Simulation summary

Compound & Space group & Theory & Remark & Formation energy [eV per atom] & experiment \\
\hline
Co$_{2}$NiPtAl$_{4}$ & #25 & DFT-HSE06 & doubtful & -0.76 & - \\
AgSbTe2 & Cmmm & DFT-PBEsol & - & 0.00 & AgSbTe2 (Fm-3m): formation enthalpy -44.5 kJ/mol (298 K, EMF) \\
V$_{5}$InC$_{2}$ & #71 & r2SCAN+rVV10 & doubtful: it includes the strain energy of another functional's geometry & -0.37 & - \\
MnPt15 & Pm-3m & DFT-PBEsol & - & 0.06 & - \\
ordered MoTaS$_{1.5}$Te$_{2.5}$ & #156 & DFT-HSE06 & doubtful: it includes the strain energy of another functional's geometry & -0.55 & - \\
Cr$_{3}$NiP$_{4}$ & #8 & DFT-r2SCAN & doubtful: it includes the strain energy of another functional's geometry & -0.43 & - \\
ordered In$_{0.125}$Ga$_{0.875}$Se$_{0.625}$S$_{0.375}$ & #156 & DFT (LDA) & doubtful: it includes the strain energy of another functional's geometry & -0.58 & - \\
InSn$_{2}$Sb$_{3}$ & #8 & MACE-MPA-0 (machine-learned potential) & - & 0.06 & - \\
C$_{6}$H$_{4}$ClAs$_{3}$ & #2 & rVV10 & - & 0.26 & - \\
BiVCl$_{6}$ & #148 & AM05 & doubtful: it includes the strain energy of another functional's geometry & -0.99 & - \\
SrLiBi & #187 & DFT-r2SCAN & - & -0.90 & - \\
Ti3Si5C8 & P3m1 & DFT-HSE06 & doubtful: it includes the strain energy of another functional's geometry & -0.20 & - \\
Cd2SnMgO4 & Imm2 & RPA@r2SCAN & - & -1.41 & - \\
TaCu$_{2}$ & #71 & DFT-HSE06 & - & 0.20 & - \\
Pb$_{2}$HfSnO$_{6}$ & #123 & DFT-HSE06 & doubtful: it includes the strain energy of another functional's geometry & -2.01 & - \\
hafnium ditelluride & #186 & DFT-HSE06 & doubtful: it includes the strain energy of another functional's geometry & -1.00 & - \\